ordered Hf<sub>0.5</sub>Zr<sub>0.5</sub>TaSi<sub>2</sub> [No. 6]; DFT-PBEsol; volume: 15.9 Å³ per atom